Computed values

a-InGaO (In:Ga = 1:5), O atom (bonded to 1 In and 3 Ga; to 1 In and 2 Ga without the defect; 3.07 Å from the defect) at an O vacancy holding two H (charge +2; as one H on metal and a hydroxyl; the missing O was bonded to 3 Ga; nearest metals Ga at 2.0 Å, Ga at 2.2 Å, Ga at 2.6 Å, Ga at 3.2 Å and Ga at 3.4 Å) | DFT-r2SCAN (remark: not checked against measurements; a learned potential made the glass; without the cell's charged background, about 0.2 eV higher per unit of positive charge; with the core hole its sign may differ) | O 1s BE shift (initial state only) vs. mean O BE of the defect-free film 0.22 eV | change in the atom's initial-state O 1s binding energy on introducing the defect 0.54 eV
C in Fd-3m, vacancy of C, net spin 1 μB at charge +1 and 0 μB at charge 0 | DD-r2SCAN (remark: the spin is unsure; may be a broken-symmetry spin state; such values missed their lab check) | 0 K emission peak width (FWHM) for capture of a CBM electron by the +1 charge state 0.25 eV | FWHM at 0 K of the luminescence from hole capture by a centre of charge 0 0.25 eV
amorphous WO3 with 4.1 OH per nm² (a model of tungsten's native oxide), RuO4 adsorbed, 1.46 nm² cell | r2SCAN+rVV10 (remark: one patch of a glass that a learned potential made) | change in surface dipole moment per simulation cell upon adsorption (positive when its positive end faces outward) 0.00 e Å | shift in the adsorption energy due to zero-point vibrations 0.02 eV | harmonic ΔS of adsorption at 250 °C and 1 bar -146 J/(mol K)
clean molybdenum (110) surface, reaction [C4H9S]* + HfCl4 → Cl* + [C4H9S]HfCl3* at a full inhibitor layer of butanethiol (bound by BuSH → C4H9S* + ½ H2; 5.9 per nm²), less one molecule per cell,, 1.54 nm² cell | r2SCAN+rVV10 (remark: not checked against measurements; the separated products may be too high) | net reaction energy with reactants and products at infinite separation 1.24 eV